Calculated properties

We ran transition-state theory on optB88-vdW//r2SCAN+rVV10 on HfCl4 adsorbed on hydroxylated SiO2(101) in the α-cristobalite phase with 4.9 single (Q³) silanol sites per nm² (1.63 nm² cell, gas at 10 Pa) (remark: not checked against measurements) and found that its log10 θ_mol,eq (fractional, non-reactive) at 250 °C is -3.8.
We ran transition-state theory on rev-vdW-DF2//r2SCAN+rVV10 on isopropoxodimethylaluminium adsorbed on a full inhibitor layer of butanethiol (bound by BuSH → C4H9S* + ½ H2; 5.7 per nm²), less one molecule per cell, on bare Ru(0001) slab (1.57 nm² cell, gas at 10 Pa) (remark: not checked against measurements; with estimated vibrations) and found that its log10 θ_mol,eq (fractional, non-reactive) at 250 °C is -9.5.